Computed values

Q: What does r2SCAN on HSE06 geometries give for Os on Mg's site in MgO (Fm-3m) (charge +3, spin 3/2, about Oh symmetry, nucleus: Mg with 6 O at 2.03 to 2.18 Å, 3.06 Å from the atom with the most spin, mean of 12 alike)?
A: The ²⁵Mg quadrupolar coupling constant C_Q is -3.30 MHz and the Voronoi atomic spin population ρ is 0.004 electrons.